formula & symmetry & case & theory & remark & result \\
\hline
cubic Y2O3 & Ia-3 & yttrium-site nickel (Ni_{Y}), at the Y site with 6 O neighbors (average distance 2.28 Å), spin moment 1 μB in the 0 charge state and 2 μB in the -1 charge state & HSE06 hybrid DFT & such energies were too low in their lab check & photon energy of vertical emission on electron capture at charge 0, if radiative 2.87 eV \\
In_3 cluster on the clean distorted cubic TaN(100) surface & - & lowest-energy geometry found, no chemical reaction with the support & r2SCAN+rVV10 & this method missed its lab check; the slab's magnetism may be an artefact; a soft, vacancy-free slab, unlike the real crystal & binding energy per atom relative to isolated adatoms (positive = bound) 0.24 eV; dissociation energy for loss of one atom as an isolated adatom 0.43 eV; energy released per atom on forming the adsorbed cluster from free gas-phase atoms (positive if exothermic) 2.70 eV \\
the aqueous cleavage of the In-O bond of In(OH)2(H2O)-OZn(OH)(H2O)2 (a cluster model of an oxide of In, Ga, Zn or Sn, such as IGZO or ITO) by acid hydrolysis with H3O⁺ & - & 3 further explicit waters, etchant at 1 mol/L, hydrolysis & r2SCAN-D4/SMD//B3LYP-D4 & this method missed its lab check; includes the metal's uptake of water; the metal may hold too few waters; forms with a further bridge, which can be much lower, were left out & Gibbs free energy of the reactant complex relative to the separated reactants at 25 °C -60.1 kJ mol⁻¹; transition-state Gibbs energy measured from the separated reactants, for breaking of the In-O bond and transfer of H, 25 °C -29.3 kJ mol⁻¹; G_rel of the product complex (25 °C, reference: infinitely separated reactants) -49.2 kJ mol⁻¹ \\
C diffusion along the Σ9 (114)[1-10] symmetric tilt grain boundary in bcc Mo & - & - & DFT (PBEsol) & the same calculation in r2SCAN missed its lab check & segregation energy relative to the most stable site in bulk Mo (negative = favourable) -2.77 eV \\
interstitial K in amorphous HfAl2O5 & - & charge state +1, averaged over the lowest-energy site in each cell & r2SCAN meta-GGA & a learned potential made the glass & atoms-in-molecules (AIM) charge on K 0.81 e; total magnetic moment 0.0 Bohr magnetons \\
CF2C(O)CHC(CF)O* → CC(O)CHC(CF2)O* + F* step on the (101) face of Al/Cu-terminated θ-CuAl2 & - & - & RPBE//rev-vdW-DF2 & - & reaction barrier measured from the adsorbed reactant 0.28 eV \\
4H-SiC & P63mc & carbon-fluorine pair (C_{Si}–F_{i}), at a hexagonal (h) Si lattice site, total spin moment 0 μB in the +1 charge state and 1 μB in the 0 charge state & HISS + one-dimensional multiphonon theory with HSE06 coupling & one charge is never the lowest (negative U); other routes probably dominate; such values missed their lab check badly, and real capture can be far faster & hole-capture cross section of the 0 charge state at 300 K, direct multiphonon process 1.1e-20 cm² \\
interstitial hydrogen near the HfO2/Ge(001) heterointerface & - & 1.2 Å into the Ge from interface 2, the lower (001) face of Ge against HfO2, bonded to 1 O at charge +1, bonded to 1 O at charge -1 & HISS & one site in one model; a metastable level in HSE06; includes a wider rearrangement of the stack; the H stays a proton, with its electrons on the stack's own atoms; its depth differs with its charge; the same calculation in HSE06 missed its lab check & 0/-1 CTL with respect to the VBM of Ge 0.62 eV \\
bare hexagonal La2O3(0001) & - & Cl atom (in ClH2Si; bonded to Si, and to La of the surface) of reacted SiH2Cl2 (split into ClH2Si (on La and O) and Cl (on La)), coverage 0.83 per nm² & r2SCAN+rVV10 & other products may be lower & d(Cl–Si) 2.11 Å; adsorbate–surface Cl–La bond length 3.21 Å; perpendicular height above the outermost heavy atom of the adsorbate-free substrate 2.6 Å \\
reaction Ru(acac)3* + H* → Ru(acac)2* + Hacac* on Al/Ru-terminated RuAl(110) & - & Hacac: acetylacetone (enol), acac: acetylacetonate & optB88-vdW//rev-vdW-DF2 & the same calculation in rev-vdW-DF2 missed its lab check; the path may rise further; the barrier may be far too high, as the path may not begin at the reactant's lowest pose; only an estimate, as no saddle converged & reaction barrier referenced to the separately adsorbed reactants 2.26 eV \\
amorphous In-Ga-Zn oxide (In:Ga:Zn = 2:1:3) & - & In atom (bonded to 5 O and 1 H; to 6 O without the defect; 2.36 Å from the defect) at an O vacancy holding two H (charge +2; as one H on metal and a hydroxyl; the missing O was bonded to 3 In and 1 Zn; nearest metals In at 2.0 Å, Zn at 2.3 Å, In at 2.4 Å, In at 2.8 Å and Zn at 2.8 Å) & LAK on r2SCAN geometries & such values missed their lab check, which had only other elements; a learned potential made the glass & ¹¹⁵In NMR quadrupolar coupling parameter C_Q 157 MHz \\
OH-terminated α-cristobalite SiO2(101) with 4.9 single Si-OH groups per nm² & - & band of the Si-O stretch of OH bonded to Si (mixed with the motion of the slab's own bonds; one mode per cell) at the reacting site before the step O-HfCl3* + MeOH → O-HfCl2(OMe)* + HCl (earlier: HfCl4 binds at O-H and loses Cl as HCl), cell area 1.6 nm² & rev-vdW-DF2 & - & mean internuclear distance r of the bonds taking part in the stretch 1.633 Å \\